- a-InGaZnO<sub>4</sub> (cooling rate 3 K/ps), O atom (bonded to 2 In and 2 Zn; 3.73 Å from the defect) at an O vacancy with one H 2.2 Å away (charge -1; as H on metal; the missing O was bonded to 2 Ga and 1 Zn; the metals nearest to the vacant site are Ga at 1.6 Å, Ga at 1.6 Å, Zn at 2.1 Å, Ga at 3.2 Å and Zn at 3.4 Å): DFT-r2SCAN (remark: not checked against measurements; a learned potential made the glass; metals trap two of the electrons, and in HSE06 such forms are almost never as stable as charge +1; without the cell's charged background, about 0.2 eV higher per unit of positive charge; with the core hole its sign may differ) initial-state O 1s binding-energy shift (relative to its element's mean in the defect-free film) -0.19 eV, initial-state O 1s binding-energy shift (relative to the same atom without the defect) 0.01 eV
- surface reaction AlCl3I* → AlCl3* + I* over θ-CuAl2(101) (Al/Cu termination): r²SCAN+rVV10//rev-vdW-DF2 (remark: the same calculation in rev-vdW-DF2 missed its lab check; the top lies below the separated reactants or products) activation barrier from the adsorbed reactant -0.01 eV
- amorphous AlOF, ligand transfer F* + Si(CH3)3(NMe2) → NMe2* + SiF(CH3)3, which hands NMe2 to a top Al atom (originally bonded to 4 F and 2 O), 1.39 nm² cell: RPBE//r²SCAN+rVV10 (remark: not checked against measurements; one site of one small amorphous model; the starting site has a lower form) adsorption energy before reaction (negative if bound) 0.38 eV, reaction energy (from the separated reactants to the separated products) 0.07 eV, reaction energy (from the separated reactants to the adsorbed products, before desorption) -0.02 eV, desorption energy of the gaseous product 0.09 eV
- hafnium orthosilicate in I4<sub>1</sub>/amd, No. 141, B-Ti pair (BSi–TiHf), charge 0, spin 1/2, about Cs symmetry, nucleus: Si with 4 O at 1.62 to 1.64 Å, 3.14 Å from the atom with the most spin: DFT-HSE06 (remark: a lower, rearranged state exists) net spin on the atom (in its Voronoi cell) -0.001 electrons